First-principles data

| compound | space group | theory | result |
|---|---|---|---|
| film of Fm-3m BaS(100) on P-4m2 HgCdTe2(001) [zincblende (100)] | - | r²SCAN+rVV10 with HSE06 band edges | band offset VBM(BaS) − VBM(HgCdTe2) -1.19 eV; band offset CBM(BaS) − CBM(HgCdTe2) 1.44 eV |
| Ti8VReOs2B12 | P2/m | PBEsol | shear modulus 227 GPa; modulus of elasticity 533 GPa |